Computed values

When TiRhCu₂ [P4/mmm, No. 123] is calculated with SG4, the cell volume per atom is 12.9 Å³ per atom.